Simulation summary

H-adsorbed Ru(0001) (θ = 11.9 H/nm², initially adsorbate-free surface) (0.76 nm² cell) was studied in r2SCAN+rVV10 (remark: from a provisional projection), where its average back-bond ICOHP to Ru before surface modification (bonds that stay intact, surface Ru that receives 2 added H) equals -1.57 eV and its mean ICOHP per intact Ru–Ru back bond in the modified surface, surface Ru carrying 2 added H equals -1.45 eV.
initially bare RuAl(110), after adsorbing 12.0 Cl per nm² (1.00 nm² cell) was studied in r2SCAN+rVV10 (remark: a rebuilt layer, which a real surface needn't reach; from a provisional projection; r2SCAN+rVV10's magnetism here may be an artefact), where its avg. ICOHP (Al–Ru back bonds, intact), before modification, surface Al binding 1 added Cl equals -1.88 eV and its bond-averaged ICOHP for intact back bonds from surface Al with 1 added Cl to neighboring Ru, after modification equals -1.78 eV.